Calculated properties

the (112̄0) RbCsI₂ surface in R3̄m, no. 166 (13.5 Å thick layer) was studied in HSE06@PBE, where its electron affinity equals 1.58 eV. A two-dimensional crystal of CdCl₂ (cadmium(II) chloride) in R3̄m, no. 166 (2 layers thick) was studied in rSCAN, where its electron affinity equals 4.09 eV. A two-dimensional crystal of 3R-molybdenum(IV) selenide (4 layers thick) was studied in LDA (remark: doubtful), where its electron affinity equals 4.45 eV. Within PBE0@PBE, the (101̄0) 4H-carborundum surface in P6₃mc, no. 186 (H-passivated thin film, t = 8.0 Å) is found to have an electron affinity of 1.58 eV.